First-principles data

When ScNbC2 in R-3m is calculated with r²SCAN+rVV10, the mean atomic volume is 11.7 Å³/atom. When Sc6Ru7Al16 in Fm-3m is calculated with r²SCAN+rVV10, the mean atomic volume is 16.0 Å³/atom. When BiCaIS₂ in C2/m is calculated with HSE06, the mean atomic volume is 29.5 Å³/atom. When CrHgO₆Te in C2/c is calculated with r²SCAN+rVV10, the mean atomic volume is 12.6 Å³/atom.